formula & space group & system & functional & remark & result \\
\hline
Cd4 Pb1 Te5 & No. 44 & (100) face, thickness t = 6.9 Å & r²SCAN & - & surface energy 0.2 J m-2 \\
Nb3 O6 Zr1 & No. 148 & W-for-Nb substitution, 1 of 12 replaced & r²SCAN & - & net μ$_{spin}$ per cell 1 μ_B; maximum spin magnetic moment on a single atom 0.266 μ_B \\
Ag3 Cd3 Mg2 & No. 187 & neutral vacant Cd site, 24 atoms/cell & r²SCAN & - & mean outward displacement of first-shell atoms from the defect site -0.055 Å; largest displacement of a host atom 0.190 Å \\
HfNi2Si2 & I4/mmm & Mg substituting for Hf, 1 in 5 & MACE-MPA-0 (machine-learned potential) & - & substitution energy 1.9 eV \\
M'-type GdTaO$_{4}$ & - & Cr-for-Ta substitution, 1 of 4 replaced & r²SCAN & - & theoretical widest gap in the density of states around E$_{F}$ 0.703 eV; theoretical energy gap between occupied and unoccupied states 0.550 eV \\
Cd1 In15 Se16 & No. 156 & - & PBEsol+D3 & doubtful: the moment doesn't fit the electron count, so bands are partly filled on this k-mesh & maximum spin magnetic moment on a single atom 0.046 μ_B \\
Al2 As1 P1 & No. 122 & (110) face, thickness t = 5.9 Å & HSE & - & surface energy 1.0 J m-2 \\
Ga5 Mn2 & No. 127 & - & HSE & - & theoretical electronic band gap 0.0 eV \\